Computed values

formula	symmetry	case	theory	remark	result
Rb₂PdGeO₄	P1̄	-	r²SCAN	-	net magnetic moment μ 0.00 μ_B/atom
Cs₂AgVTeS₃	Cc	-	r²SCAN	-	net magnetic moment μ 0.00 μ_B/atom
W₇Sb₄S₁₄	P3̄	-	r²SCAN+rVV10	-	average volume per atom 21.8 Å³/atom
niobium disulfide	Ama2	-	r²SCAN+rVV10	the magnetic order is undecided	net magnetic moment μ 0.00 μ_B/atom
Ge₇S₃	P3̄	point defect Hᵢ	the study of a defect (r²SCAN, against HSE06's band edges)	-	mid-gap defect formation energy in the most favourable chemical-potential limit 1.28 eV
PtIrO₄ (platinum iridium oxide)	Cmmm	-	r²SCAN	-	computed E_gap 0.00 eV
HfSnO₃ (hafnium tin oxide)	R3̄	-	r²SCAN	-	bulk modulus B 30 GPa
SrMg₂N₂ (strontium magnesium nitride)	P6₃/mmc	-	HSE	-	average volume per atom 14.2 Å³/atom
Fe₃Co₂As₄ (iron cobalt arsenide)	Cm	-	r²SCAN	-	enthalpy of formation -0.08 eV atom⁻¹
Mn11NiP23N	P1	-	r²SCAN	-	maximum local magnetic moment 2.68 Bohr magnetons; saturation magnetisation μ_0M_s 0.00 T; Fermi-level spin polarization magnitude 0.00 %; energy of the lowest non-ferromagnetic order relative to the ferromagnetic state -48.5 meV per magnetic atom
TiTa₆WP₈ (titanium tantalum tungsten phosphide)	Cmm2	(001)-oriented surface	RPBE	on the TiW side of (001), with the saddle 0.34 eV below the gas	RPBE energy barrier for dissociative chemisorption of N₂(g) 0.00 eV
K₂Hg₃C₂₂ (potassium mercury carbide)	Cmmm	-	r²SCAN	-	net magnetic moment μ 0.00 μ_B/atom
LaNiB (lanthanum nickel boride)	P4/nmm	-	r²SCAN	the magnetic order is undecided	maximum local magnetic moment 0.29 Bohr magnetons; saturation magnetisation μ_0M_s 0.00 T; Fermi-level spin polarization magnitude 0.00 %; energy of the lowest non-ferromagnetic order relative to the ferromagnetic state -3 meV per magnetic atom
Rb₅AuSe₂ (rubidium gold selenide)	I4/mcm	-	r²SCAN	-	r2SCAN high-frequency relative permittivity 5.51
NaLi₂Al₃Sb₂Te₂Br₂	P4̄m2	-	r²SCAN+rVV10	-	average volume per atom 29.3 Å³/atom
La-Ir-Ga compound LaIr₂Ga₃	Cmcm	-	r²SCAN	-	shear modulus G 49 GPa; E 131 GPa
NaY₂S₃ (sodium yttrium sulfide)	P6₃/mmc	-	r²SCAN	-	ρ 3.69 g cm⁻³; decomposition energy ΔEd (compound minus competing phases) 28 meV per atom; E_coh per atom 5.19 eV atom⁻¹; density of states at the Fermi energy 0.22 per eV per atom
Ga₂Ge₂O₇	P2/m	-	r²SCAN	-	enthalpy of formation -1.93 eV atom⁻¹
GdVSb₁₇As₅S₃₆	P1	-	r²SCAN+rVV10	-	average volume per atom 23.9 Å³/atom
(101̄) Hf₂ZrTa₂Fe₂Os₅Ir₃Al₅ surface	C2	no spin	r²SCAN	-	surface formation energy 2.95 J/m^2
Hf₅N₄ (hafnium nitride)	I4/m	-	r²SCAN	-	net magnetic moment μ 0.00 μ_B/atom
K₃Bi₂(AsO₄)₃	C2/c	-	HSE	-	computed minimum direct energy gap 4.95 eV; bandgap calculated with spin–orbit coupling (SOC) 4.25 eV
Hf₇Au₆Al₂N₅ (hafnium gold aluminum nitride)	Cm	-	r²SCAN	-	bulk modulus B 162 GPa
Co₃PtN (cobalt platinum nitride)	Pm3̄m	-	r²SCAN	-	bulk modulus B 229 GPa